formula, symmetry, system, functional, remark, E_form [eV]
Bi2InSbTe6, -, "neutral Te vacancy (site 5 of 6) in a sheet, 20-atom cell, from the pure elements", PET-OMat-S (machine-learned potential), -, 1.13
Y2O2Te, I4/mmm, "neutral Te vacancy, 25-atom cell, from the pure elements", MACE-MPA-0 (machine-learned potential), -, 2.39
AuMnSn, F-43m, "neutral tin antisite on the manganese site, 24-atom cell, from the pure elements", PET-OMat-S (machine-learned potential), -, 0.01
GaAlP2, R3m, "neutral aluminum antisite on the phosphorus site (next to 3 Ga and 1 P), 28-atom cell, from the pure elements", DFT (LDA), doubtful: it includes the strain energy of another functional's geometry, 1.89
MgZn5S3Se3, P3m1, "neutral Se vacancy (site 3 of 3), 36-atom cell, from the pure elements", PBE+D3, doubtful: it includes the strain energy of another functional's geometry, 3.73
GeSi5, P3m1, "neutral interstitial silicon, 24-atom cell, Ge-rich", DFT-PBEsol, doubtful: it includes the strain energy of another functional's geometry, 3.00
KSnP, P63mc, "neutral potassium vacancy, 24-atom cell, from the pure elements", DFT-r2SCAN, -, 1.93
HfSnSe2Te2, Pm, "neutral selenium vacancy (next to 1 Hf and 2 Sn), 24-atom cell, from the pure elements", PBE+D3(BJ), -, 1.49
LiSiNO, Pca21, "neutral interstitial oxygen, 32-atom cell, from the pure elements", DFT-r2SCAN, doubtful: it includes the strain energy of another functional's geometry, 1.32
Ta2VOs, Fm-3m, "neutral Os vacancy, 32-atom cell, from the pure elements", PW91, doubtful: it includes the strain energy of another functional's geometry, 4.37
MoSi2C3, P3m1, "neutral carbon antisite on the molybdenum site (site 1 of 2), 48-atom cell, from the pure elements", DFT-PBEsol, -, 2.19
MgAlB4, Immm, "neutral magnesium vacancy, 24-atom cell, from the pure elements", DFT-PBEsol, -, 2.18
Sn2PtS4Se2, P-3m1, "neutral platinum vacancy, 36-atom cell, from the pure elements", DFT-r2SCAN, doubtful: it includes the strain energy of another functional's geometry, 3.95
Ti4MoN5, C2/m, "neutral nitrogen vacancy (next to 2 Mo and 4 Ti), 30-atom cell, from the pure elements", DFT-r2SCAN, -, 1.97
Ni2AsSb, P-6m2, "neutral nickel vacancy, 32-atom cell, from the pure elements", PET-OMat-S (machine-learned potential), -, 0.57
LiCdPtSn, F-43m, "neutral tin antisite on the platinum site, 32-atom cell, from the pure elements", DFT (LDA), doubtful: it includes the strain energy of another functional's geometry, 2.04